Calculated properties

crystal; symmetry; case; theory; remark; result
HfC; -; (001) film, ~12 Å thick, outermost Hf replaced by Nb; DFT (PBEsol); -; "mean distance to the nearest neighbour 2.178 Å; height between the outermost atoms 9.102 Å; distance from a replaced site to the nearest atom of the rest of the film 2.033 Å"
VCoNiSi3(11-20) surface; R3m, No. 160; t_film = 7.6 Å; DFT (PBEsol); -; "mean distance to the nearest neighbour 2.274 Å; distance between the film's outermost nuclei 5.724 Å; shortest distance between two atoms 2.231 Å"
Si5C; P3m1; (11-20) surface, 3.6 Å film; DFT (PBE); -; "mean distance to the nearest neighbour 2.045 Å; distance between the film's outermost nuclei 2.645 Å; shortest distance between two atoms 1.800 Å"
YSc4N5(100) surface; C2/m, No. 12; t_film = 4.7 Å; DFT (PBE); -; "mean distance to the nearest neighbour 2.031 Å; distance between the film's outermost nuclei 3.261 Å; shortest distance between two atoms 1.988 Å"
Pb3Se2Te(010) surface; P21/m, No. 11; t_film = 6.6 Å; DFT (PBEsol); -; "mean distance to the nearest neighbour 2.814 Å; distance between the film's outermost nuclei 4.553 Å; shortest distance between two atoms 2.651 Å"
RuIrZnSn(110) surface; P4mm, No. 99; t_film = 6.6 Å; DFT (PBEsol); -; "mean distance to the nearest neighbour 2.610 Å; distance between the film's outermost nuclei 4.889 Å; shortest distance between two atoms 2.515 Å"
LaNiSi2(001) surface; Cmcm, No. 63; t_film = 4.1 Å; DFT (r2SCAN); -; "mean distance to the nearest neighbour 2.478 Å; distance between the film's outermost nuclei 2.320 Å; shortest distance between two atoms 2.255 Å"
MoSi3C4(11-20) surface; P3m1, No. 156; t_film = 4.6 Å; DFT (PBEsol); -; "mean distance to the nearest neighbour 1.834 Å; distance between the film's outermost nuclei 3.290 Å; shortest distance between two atoms 1.766 Å"
ordered Cd0.2Hg0.4Zn0.4Te(010) surface; Cm, No. 8; t_film = 6.6 Å; DFT (LDA); -; "mean distance to the nearest neighbour 2.637 Å; distance between the film's outermost nuclei 4.986 Å; shortest distance between two atoms 2.543 Å"
Li2GaPTe(110) surface; P4/mmm, No. 123; t_film = 5.0 Å; DFT (PBEsol); -; "mean distance to the nearest neighbour 2.529 Å; distance between the film's outermost nuclei 3.066 Å; shortest distance between two atoms 2.362 Å"
L12-ordered Fe3Pt(111) surface; -; t_film = 4.2 Å; DFT (PBEsol); -; "mean distance to the nearest neighbour 2.557 Å; distance between the film's outermost nuclei 2.114 Å; shortest distance between two atoms 2.545 Å"
CdSn3O4; Amm2, No. 38; sheet, 2 layers thick; PBE+D3(BJ); -; "mean distance to the nearest neighbour 2.197 Å; height between the outermost atoms 6.996 Å; mean spacing of the layers 4.628 Å"
Mn2NiAuSb2(11-20) surface; R3m, No. 160; t_film = 6.4 Å; DFT (PBEsol); -; "mean distance to the nearest neighbour 2.510 Å; distance between the film's outermost nuclei 4.900 Å; shortest distance between two atoms 2.404 Å"
CdInAlO4(11-20) surface; R3m, No. 160; t_film = 5.0 Å; DFT (PBE); -; "mean distance to the nearest neighbour 1.958 Å; distance between the film's outermost nuclei 3.933 Å; shortest distance between two atoms 1.776 Å"
MnFe; P4/mmm; (110) surface, 3.4 Å film; DFT (PBEsol); doubtful; "mean distance to the nearest neighbour 2.232 Å; distance between the film's outermost nuclei 1.495 Å; shortest distance between two atoms 2.214 Å"
ordered Zr0.5Ti0.5N(10-10) surface; R-3m, No. 166; t_film = 5.4 Å; DFT (PBEsol); -; "mean distance to the nearest neighbour 1.986 Å; distance between the film's outermost nuclei 4.217 Å; shortest distance between two atoms 1.910 Å"